DFT results

Compound & Space group & System & Method & Remark & Result \\
\hline
cotunnite HfO₂ & - & manganese dopant on a hafnium site (MnHf), on 1 of 8 sublattice sites & r²SCAN+rVV10 & - & substitutional energy 6.4 eV \\
Ti2MoGe2Si4 & - & (001) film, about 13 Å thick (on the ordered crystal's own axes), with Sn for the outermost Si & DFT-PBEsol & - & magnetization M 0.1 μ_B/atom \\
Pt5Se6Te4 & P-1 & Br substituting for Se (site 2 of 3), 1 in 12 & r²SCAN+rVV10 & doubtful: it includes the strain energy of another functional's geometry & substitutional energy 0.4 eV \\
YLaSiO₅ & Pc & - & DFT-HSE06 & - & formation energy -3.5 eV per atom \\
Cd₄Mg₂Se₅Te & P3m1 & aluminum dopant on a magnesium site (AlMg) (next to 3 Se and 1 Te), on 1 of 8 sublattice sites & DFT-r2SCAN & - & substitutional energy 2.3 eV \\
Al₉Mn₂Ba & P6/mmm & - & DFT-r2SCAN & doubtful & formation energy -0.2 eV per atom \\
UWC2 & Pnma & (001) surface, 11.0 Å film & r²SCAN+D3(BJ) & - & WF 4.9 eV \\
Zn₂AgCuHf₂Mg₂ & P4̄m2 & - & DFT (LDA) & doubtful & mean density of states in a window of roughly ±0.4 eV centred on EF 0.376 states/eV per atom \\
NiHf₂P(010) & P2₁/m & film 7.1 angstroms in thickness & MS0 & - & WF 3.7 eV \\
ZnAg₂Sc & P4mm & neutral scandium vacancy (VSc), supercell of 32 atoms & DFT-r2SCAN & - & average nearest-neighbor outward relaxation at the defect site -0.050 Å; maximum change in position of a host atom 0.165 Å \\
Zn₄PdPt(100) & C2/m & film 12.2 angstroms in thickness & DFT-HSE06 & - & mean density of states in a window of roughly ±0.2 eV centred on EF 0.212 states/eV per atom \\
LaScCu4 & P6/mmm & (10-10) surface, 14.6 Å film & DFT-r2SCAN & - & calculated VBM–CBM gap 0.0 eV \\
RhLa₆P₂S₃ & C2/m & neutral sulfur vacancy (VS) (site 2 of 2), supercell of 36 atoms & DFT-r2SCAN & - & average nearest-neighbor outward relaxation at the defect site 0.040 Å; maximum change in position of a host atom 0.078 Å \\
Sr₂Ba₂Se₃Te & I4/mmm & - & GLLB-SC & - & electron effective mass 0.41 mₑ \\
Ti2C & I41/amd & V substituting for Ti, 1 in 16 & DFT (LDA) & doubtful: it includes the strain energy of another functional's geometry & substitutional energy 0.5 eV \\
Au₈SiGeO₈ & P4̄ & - & DFT-r2SCAN & doubtful: two programs disagree under PBEsol & θD from the mean sound velocity 146.0 K \\
Zn₄Pd₂Pt₃(112̄0) & P3̄m1 & film 8.5 angstroms in thickness & DFT-PBEsol & - & mean density of states in a window of roughly ±0.2 eV centred on EF 0.348 states/eV per atom \\
ZnFrI₃(010) & Cmc2₁ & film 22.1 angstroms in thickness & DFT-r2SCAN & - & surface energy per unit area 0.1 J m⁻² \\
Ti3Pd2PtIn3 & P-62m & - & MACE-MPA-0 (machine-learned potential) & - & C44 38.48 GPa; ω_max(Γ) of the simulation cell 207.2 cm^-1; Poisson's ratio from the Hill-averaged bulk and shear moduli 0.362; polycrystalline P-wave velocity 4.209 km s⁻¹; polycrystalline shear wave velocity 1.958 km s⁻¹; θD from the mean sound velocity 251.0 K \\
TlNaO₂ & I4₁/amd & - & MACE-MPA-0 (machine-learned potential) & - & formation energy -1.2 eV per atom \\
AlIr₂W & - & (110)-oriented slab, about 10 Å thick, with copper in place of the outermost aluminum & DFT-r2SCAN & - & mean density of states in a window of roughly ±0.2 eV centred on EF 0.548 states/eV per atom \\
RuSrGe₃(100) & I4mm & film 13.3 angstroms in thickness & DFT-PBEsol & - & mean density of states in a window of roughly ±0.2 eV centred on EF 0.581 states/eV per atom \\
V2MoFe & Fm-3m & (110) surface, 8.3 Å film & DFT-HSE06 & - & mean density of states in a window of roughly ±0.2 eV centred on EF 0.513 states/eV per atom \\
LaCa₄Sr₂(112̄0) & P3m1 & film 3.9 angstroms in thickness & DFT-r2SCAN & - & mean nearest-neighbour (NN) spacing 3.853 Å; film thickness t from the outermost nuclear positions 2.501 Å; closest atom–atom distance 3.621 Å \\
RhCoCuAl3 & Amm2 & - & PBEsol+DMFT & - & maximum long-time d-shell magnetic moment in the paramagnetic phase 0.304 μ_B; maximum equal-time d-shell moment 1.343 μ_B; mass enhancement factor 1.347 \\
tetragonal IrV & - & antimony dopant on an iridium site (Sb_{Ir}), on 1 of 16 sublattice sites & r²SCAN+SOC & - & substitutional energy 1.0 eV \\
Nb2C & Pnma & Sc substituting for Nb (site 2 of 2), 1 in 16 & DFT-r2SCAN & - & a-axis lattice constant 10.94 Å; lattice parameter b 3.126 Å; c-axis length 4.983 Å; average distance from the dopant site to its 3 nearest neighbors 2.261 Å; atomic volume change ΔΩ/Ω0 0.872 % \\
NiLaSiN(100) & P4/nmm & film 9.5 angstroms in thickness & r²SCAN+rVV10 & - & WF 3.1 eV \\
Be₂Si₂P₃As & C2 & tin dopant on a silicon site (SnSi), on 1 of 16 sublattice sites & DFT-PBEsol & - & calculated widest band gap in the vicinity of the Fermi level 0.829 eV; calculated E_LUMO − E_HOMO 0.829 eV \\
Hf₄S(001) & P2/c & film 11.4 angstroms in thickness & DFT (LDA) & - & WF 3.5 eV \\
AlB₂ & P6/mmm & zirconium dopant on an aluminum site (ZrAl), on 1 of 18 sublattice sites & DFT-r2SCAN & - & mean density of states in a window of roughly ±0.4 eV centred on EF 0.104 states/eV per atom \\
Chevrel-phase TlMo₆S₈ & - & - & v2-sregTM & - & mean density of states in a window of roughly ±0.4 eV centred on EF 0.616 states/eV per atom \\